4H-SiC (P63mc), S on C's site next to vanadium (V, which isn't a vacancy) on Si's site, 4H polytype, charge 0, Cs but nearly C3v symmetry by PBEsol at r²SCAN's lattice -> average distance between the defect S atom and 3 neighboring Si atoms 2.184 Å